Calculated properties

[r2SCAN meta-GGA] GdAl4 in Imma: enthalpy of formation = -0.35 eV per atom
[HSE06, with the vacuum from r²SCAN+rVV10] Pb2TlCl7 in P2_1/m, no. 11, (001) surface plane: E_vac − E_VBM (HSE06) = 8.65 eV, EA (HSE06) = 5.62 eV
[r2SCAN meta-GGA] Co4La3Ge2Si2 in I4/mmm, no. 139: density = 6.80 g cm⁻³, formation energy with respect to competing phases = 59 meV/atom, crystal binding energy relative to isolated atoms = 4.93 eV per atom, DOS at EF = 0.53 per eV per atom
[r2SCAN meta-GGA] Ir2ScSi2 in I4/mmm, no. 139: calculated band gap = 0.00 eV
[PBEsol] Si: the Si(001) surface with 2 P and 4 H added, structure 987c8f: relative energy (starting structure = 0) = -4.06 eV
[r²SCAN+rVV10] Ge3Re4Se6 in Imm2, no. 44: net magnetization = 0.00 μ_B/atom
[DFT (PBE)] L10 PtV: enthalpy of formation = -0.56 eV per atom
[r²SCAN+rVV10] TaS2Cl2 in C2/m, gap: HSE06, wavelength: 589, thickness: 500: calculated Kane energy EP of the lowest direct interband transition = 0.04 eV
[DFT (PBE)] ScO in Fm-3m, no. 225: cell volume per atom = 11.2 Å^3/atom
[r2SCAN meta-GGA] B2 RhFe in Pm-3m, no. 221: net magnetization = 2.21 μ_B/atom [expt.: saturation moment per atom 1.85 μB (CsCl-type, polycrystal, 52.0 at.% Rh; high-temperature ferromagnetic phase, extrapolated to 0 K, magnetization)]
[PBE] TiC on 1.8 nm HfO2 and 0.7 nm SiO2, oxygen plane with 3 C, contact plane with 3 Hf and 1 Ta: gate threshold voltage = 0.350 V, decimal logarithm of the gate-oxide leakage current density = -4.13 A/cm², channel charge density = 5.20 10¹²/cm², effective work function = 4.55 eV, W_sep = 8.79 J m-2
[r²SCAN+rVV10] Na2PbF6 in R-3: largest principal effective mass of holes = 21.95 mₑ, energy separation between the highest and second-highest valence bands at the VBM k-point = 0.04 eV, smallest vertical gap to the next band up among states near the conduction band edge = 5.00 eV, minimum splitting between the top two valence bands near the VBM = 0.00 eV